cubic Pt3CuB(100) (Pm-3m, cubic), different surface termination; r2SCAN; surface energy γ: 1.10 J/m2
tetragonal La3SbAs2 (P4/nmm, tetragonal); r2SCAN+rVV10; net magnetization: 0.00 μB/atom
YScS3 (Pnma), (100) surface; r2SCAN+rVV10; surface energy γ: 1.00 J/m2
CsCl-type LiPd (Pm-3m); r2SCAN; formation energy from the elements: -0.39 eV atom⁻¹